When Cr adatom defect on a suspended 1T-SnS2 monolayer is calculated with HSE06 (remark: the adatom has sunk in, nearly as a split interstitial; not checked against measurements), the binding energy of the free neutral atom to the sheet (positive if bound) is 2.60 eV. When the N_P–V_P complex in zincblende InP (charge -1, C1 symmetry, local vibrational mode: the 2nd highest of 3) is calculated with HSE06 at r2SCAN's lattice, the ω_harm (64-site cell, 1 k-point) is 463 cm^-1. When the reaction IrCl(CO)3* → IrCl(CO)2* + CO* on Al/Ir-terminated IrAl(110) precovered with 3.9 C2H5 per nm² (1.02 nm² cell) is calculated with RPBE//rev-vdW-DF2 (remark: any barrier to entering the layer is left out), the TS energy vs. gas-phase reactant is 0.12 eV. We ran r2SCAN+rVV10//rev-vdW-DF2 on AlH(CH3)2* → Al(CH3)2* + H* on Al-precovered Al/Rh-terminated RhAl(110) (15.8 Al/nm²) (surface cell area 1.01 nm²) (remark: the same calculation in rev-vdW-DF2 missed its lab check on clean surfaces' barriers; the surface itself rearranges) and found that its activation barrier relative to the adsorbed reactant is 0.36 eV, its reverse activation barrier from the separately adsorbed products is 0.09 eV and its TS energy vs. gas-phase reactant is -1.18 eV. We ran r²SCAN on wz-AlN:Zn,Zr with 8.33% Zn and 8.33% Zr as percentages of all cation sites (film orientation (0001), biaxial strain +2%, one Al40Zn4Zr4N48 SQS, switching path: uniform, via layered hexagonal) (remark: the same calculation in r2SCAN+rVV10 missed its lab check; real films switch at far lower fields) and found that its homogeneous-switching coercive field from the path's steepest slope, forward is 23.4 MV/cm and its theoretical intrinsic coercivity from the steepest slope of the polarization-reversal path, backward is 23.8 MV/cm. We ran RPBE on rescaled r2SCAN geometries on a freestanding (0001) thin film (t = 2.32 nm) of Ti in P6_3/mmc (number of atomic layers: 10, T: 300 K, transport axis: [11-20]) (remark: not checked against measurements; functionals differ widely on its moments) and found that its ballistic electrical conductance per unit width with a rigid -0.2 eV shift of the Fermi level is 17.7 G₀/nm, its ballistic electrical conductance per unit width with a rigid -0.1 eV shift of the Fermi level is 16.4 G₀/nm, its ballistic electrical conductance per unit width with a rigid +0.1 eV shift of the Fermi level is 22.8 G₀/nm and its ballistic electrical conductance per unit width with a rigid +0.2 eV shift of the Fermi level is 30.2 G₀/nm. We ran HSE06 ΔSCF on r2SCAN+rVV10 geometries on a surface N atom (bonded to 2 H and Si, and to Ni of the adsorbate; 0.1 Å below the adsorbate-free surface's top heavy atom; one of 2 alike) beside the adsorbed product of the step N-H* + NiCp2 → N-Ni(C5H5)* + CpH on β-Si3N4(0001) with 6.0 NH2 and 6.0 NH per nm² (coverage 0.67 per nm²) (remark: its lab check passed, but had no case like this; the product may have lower forms) and found that its N 1s BE (vs. E_vac of the adsorbate-free surface, one-point calibration to experiment) is 402.63 eV and its ΔE_B(N 1s) relative to the substrate line is 2.20 eV. We ran r2SCAN+rVV10 on the reaction O-Mn(C5H5)* + N2H4 → O-Mn(NHNH2)* + CpH (co-reactant's ligand exchange; following O-H* + MnCp2 → O-Mn(C5H5)* + CpH; the grafted Mn is bonded to one O and one OH of the surface) on SiO2(101) surface (α-cristobalite) bearing 4.9 OH/nm² as single silanols (1.63 nm² surface cell) (remark: not checked against measurements; other bonds change too; the reference surface isn't in its lowest form) and found that its E_rxn (separated products vs. separated reactants) is 0.38 eV, its reaction energy from separated reactants to adsorbed products, before desorption is -0.59 eV and its E_des of the gaseous product is 0.97 eV. We ran rev-vdW-DF2 on SiH3SiH2SiH2/NbSi2(10-12) (Si-terminated, Si precoverage 13.7 nm⁻²) (surface cell area 1.53 nm²) (remark: this method missed its lab check on clean surfaces; the layer has a lower arrangement that the search missed) and found that its energy of formation from SiH4(g) and H2(g) is -0.90 eV. When the Nb_Zr–Sr_Zr complex in monoclinic ZrO2 (charge -2, spin 1/2, about C1 symmetry, nucleus: O with 3 Zr at 2.07 to 2.34 Å and 1 Nb at 2.29 Å, 2.29 Å from the atom with the most spin) is calculated with HSE06, the principal component of A(¹⁷O) with the smallest absolute value is 1.40 MHz, the oxygen-17 hyperfine interaction tensor eigenvalue with the middle absolute value is 3.15 MHz, the largest-magnitude principal value of the ¹⁷O hyperfine tensor is -6.46 MHz and the core-polarization contribution to the ¹⁷O isotropic hyperfine coupling constant is 0.95 MHz. When an O atom (bonded to 1 In, 1 Ga and 1 Zn; 3.39 Å from the defect) at an O vacancy (charge 0; the missing O was bonded to 3 In; nearest metals In at 1.8 Å, In at 2.0 Å, In at 2.5 Å, Zn at 3.4 Å and Ga at 3.5 Å) in amorphous In-Ga-Zn-O (In:Ga:Zn = 2:3:1) is calculated with HSE06 on r2SCAN geometries (remark: such values missed their lab check; a learned potential made the glass), the C_Q(¹⁷O) is 3.82 MHz. We ran RPBE on a single In adatom on Rh(100) (remark: the same calculation in r2SCAN+rVV10 missed its lab check on barriers) and found that its hopping barrier along the easiest diffusion direction is 0.393 eV. When Cr diffusing interstitially in Ta in P4_2/mnm is calculated with optB86b-vdW on r2SCAN geometries (remark: not checked against measurements; activation energies built on it missed their lab check), the activation energy for migration in the [001] direction is 1.24 eV and the E_m (3D) is 1.37 eV. We ran HISS on N_O in cubic Sc2O3 (spin magnetic moments of 1 and 2 μB in charge states +4 and +3, respectively, metastable in charge state +3) (remark: it has rearranged away from the named sites; one charge is never the lowest (negative U); a lower electronic state was found; from an extrapolated curve; such barriers missed their lab check, and real ones can be far lower) and found that its E_b,n (classical, CC diagram, q = +4 before capture) is 0.54 eV. We ran PBEsol on HSE06 geometries on O on N's site next to Ti on Al's site in wurtzite AlN in P63mc (charge 0, spin 1, about Cs symmetry, nucleus: Ti with 3 N at 2.06 to 2.14 Å and 1 O at 2.16 Å, part of the defect and with the most spin) (remark: not checked against measurements) and found that its C_Q(⁴⁷Ti) is -9.97 MHz. We ran HSE06 ΔSCF on r2SCAN+rVV10 geometries on a Ta atom (in C6H18N3Ta; bonded to 3 N, and to 2 O of the surface) of the adsorbed product of the step O-H* + O-Ta(NMe2)4* → (O)2Ta(NMe2)3* + HNMe2 (earlier: Ta(NMe2)5 binds at O-H and loses NMe2 as HNMe2) on amorphous InGaZnO4 with 6.9 OH groups/nm² (adsorbate coverage of 0.86 per nm²) (remark: not checked against measurements; one small patch, and a learned potential made the glass; the surface is metastable, as it has a lower form; the product may have lower forms; less sure for a transition metal in a compound) and found that its Ta 4f7/2 core-level shift vs. Ta bonded to 5 N in gas-phase pentakis(dimethylamido)tantalum is 1.03 eV. When the Sn_Ga–H_i complex in wurtzite GaN (spin magnetic moments of 1 and 0 μB in charge states +1 and 0, respectively, metastable in charge state 0) is calculated with DD-r2SCAN (remark: one charge is never the lowest (negative U)), the mass-weighted lattice relaxation ΔQ between the +1 and 0 charge states is 2.11 amu^½ Å and the largest atomic displacement between the +1 and 0 charge states is 0.28 Å. We ran RPBE//r2SCAN+rVV10 on the reaction Sn* + F* + CH3SH(g) → Sn(SCH3)* + HF(g) at a top Sn atom (originally bonded to 6 F) on SnF4 surface with (001) orientation (1.65 nm² surface cell) (remark: not checked against measurements) and found that its energy change on ligand uptake is -0.18 eV. We ran ωB97M-V/SMD//B3LYP-D4 on the intermediate in the aqueous oxidation of the Si-C bond of Si(OH)2F-CH3 (a cluster model of a low-k organosilicate) by H2O2 with F⁻ (3 further explicit waters, etchant at 1 mol/L, its parts already together, multistep oxidation; at this point: adduct) and found that its WBI(Si–C_leaving) is 0.76, its IAO charge on the central Si atom is 1.81 e and its IAO partial charge of the leaving carbon atom is -0.93 e. We ran DD-r2SCAN on Mo on Ga's site in β-Ga2O3 in C2/m (on the Ga site with 4 O neighbours at a mean 1.84 Å, net spin 0 μB at charge +3 and 1 μB at charge +2, in a metastable form at charge +2) (remark: such values missed their lab check) and found that its Franck–Condon relaxation energy in charge state +3 after a vertical transition from charge state +2 is 1.30 eV, its Huang–Rhys factor for lattice relaxation after the charge-state change +2 → +3, evaluated in charge state +3 is 35, its ħω_eff, charge state q = +3, along the +3/+2 configuration coordinate is 32 meV, its Franck–Condon relaxation energy in charge state +2 after a vertical transition from charge state +3 is 1.32 eV, its Huang–Rhys factor for lattice relaxation after the charge-state change +3 → +2, evaluated in charge state +2 is 35 and its ħω_eff, charge state q = +2, along the +3/+2 configuration coordinate is 33 meV. When B diffusion along the Σ5 (001) twist grain boundary in bcc Mo is calculated with r²SCAN (remark: this method missed its lab check), the interstitial B E_m ∥ [310] is 1.88 eV and the interstitial B E_m ∥ [-130] is 1.88 eV. We ran r²SCAN on the Hf_Al–N_O complex in theta-Al2O3 (charge-state-specific ground-state geometry) (remark: the supercell may bias an open shell's anisotropy; not checked against measurements) and found that its strain derivative of the defect formation energy, dE_f/dε, for biaxial tension in the (001) plane, q = -1, E_F at the VBM is -338 meV/% and its strain coefficient of the formation energy for uniaxial stress along [100], tension positive, charge state q = -1, E_F = VBM is -105 meV/%. We ran HSE06 on O_i point defect near the interface of a-HfO2 on a-InGa3Zn2O8 (at a depth of 3.1 Å in amorphous HfO2 from interface 1, bonded to 1 Hf + 2 O for q = +2 and to 4 Hf for q = -2) (remark: one site in one model; a metastable level; includes a wider rearrangement of the stack; the defect moves or rebonds away from this site; not converged with the cell's size; its depth differs with its charge; this method missed its lab check) and found that its Franck–Condon (vertical) transition level from charge -1 to -2, above E_v of a-InGa3Zn2O8 is 3.51 eV, its Franck-Condon shift in the final state of the -1 → -2 charge transition is 1.55 eV, its Franck–Condon (vertical) transition level from charge -2 to -1, above E_v of a-InGa3Zn2O8 is 0.66 eV, its Franck-Condon shift in the final state of the -2 → -1 charge transition is 1.29 eV and its 1D configuration coordinate offset ΔQ, charge states -1/-2 is 4.9 amu^½ Å. When the band of the bend of SiH bonded to Cl and two Ir (the higher in wavenumber of 2 such; one mode per cell) at the reacting site before the step SiH2Cl* → SiH2* + Cl* (earlier: SiH2Cl2 dissociates at its bond to Cl) on clean (111) surface of iridium (cell area 1.0 nm²) is calculated with rev-vdW-DF2 (remark: not checked against measurements; one H had left the Si atom beforehand, which the equation doesn't show), the per-cell infrared absorption intensity for light polarized normal to the surface is 11 km/mol.